| Crystal | Case | Theory | Remark | ΔE vs. bulk rutile (P42/mnm) + free HF at 0 K [meV per cation] |
|---|---|---|---|---|
| 10-cation-layer rutile (P42/mnm) TiO₂(001) slab in vacuum | 2×2 cell, with 4 HF taken up on each face per 84 Å² cell | one-shot HSE06 on r2SCAN+rVV10 orbitals and geometries | not checked against measurements; these methods wrongly put other TiO2 phases below rutile | -15.5 |